Task: estimate the optB88-vdW//rev-vdW-DF2 result for SiClOH bound to the silicon-terminated (10-11) face of hexagonal-phase MoSi$_{2}$ (remark: the same calculation in rev-vdW-DF2 missed its lab check).
Answer: formation energy referenced to gas-phase H$_{2}$O, SiH$_{4}$, HCl and H$_{2}$ -2.60 eV

Task: estimate the RPBE//rev-vdW-DF2 result for cyclo-CH$_{2}$CHCHCHCHCH adsorbed on the N/Ti-terminated TiN(100) surface (remark: the same calculation in rev-vdW-DF2 missed its lab check).
Answer: formation energy referenced to gas-phase CH$_{4}$ and H$_{2}$ 7.77 eV